Computed values

Compound	System	Functional	Remark	Result
C on Si's site with added H near the interface of pseudomorphic Si0.75Ge0.25 on Si(001)	3.4 Å from interface 1 on the Si0.75Ge0.25 side	HSE06 hybrid DFT	one site in one model; one charge is only metastable; this method missed its lab check	thermodynamic charge-state transition energy (+1/0) from the valence band top of Si0.75Ge0.25 -0.04 eV
a Si vacancy near the interface of HfO2/SiO2 on Si0.75Ge0.25(001) strained to Si	3.1 Å into the Si0.75Ge0.25 from interface 4, the lower (001) face of Si0.75Ge0.25 against SiO2, at a site bonded to 2 Ge + 2 Si	HSE06 hybrid DFT	one site in one model; a nearby site is lower; a lower state of another sort isn't counted; not converged with the cell's size; this method missed its lab check	thermodynamic charge-state transition energy (0/-1) from the valence band top of Si0.75Ge0.25 0.35 eV; depth of the (0/-1) level below the Si0.75Ge0.25 conduction band minimum 0.57 eV; Fermi level above the amorphous HfO2 VBM at which charge states 0 and -1 have equal formation energy 3.84 eV; Ec − E(0/-1), amorphous HfO2 1.71 eV; Fermi level above the amorphous SiO2 VBM at which charge states 0 and -1 have equal formation energy 4.41 eV; Ec − E(0/-1), amorphous SiO2 3.06 eV
O_i near the SiO2/Si0.75Ge0.25(001) interface, Si0.75Ge0.25 strained to Si	1.8-Å depth in Si0.75Ge0.25 relative to interface 1, 2 Si first neighbours at q = 0 versus 2 at q = -2	r2SCAN meta-GGA	one site in one model; one charge is only metastable; its rebonding leaves an atom further out short of a bond; the defect moves or rebonds away from this site; its depth differs with its charge; the same calculation in HSE06 missed its lab check	thermodynamic charge-state transition energy (0/-1) from the valence band top of Si0.75Ge0.25 3.37 eV